Computed values

At the harmonic transition-state theory on rev-vdW-DF2 level, Mo(CO)6(a) → Mo(CO)5(a) + CO(a) on hydrogen-precovered molybdenum (321) at 10.8 H nm⁻² (1.67 nm² surface supercell) (remark: this method missed its lab check on clean surfaces' barriers; the saddle has no imaginary mode on a rigid slab; may be too fast, as any rise to the separated fragments isn't counted) shows a log10 of the reaction probability per collision from the gas (300 °C, if the layer doesn't block it) of 0.0.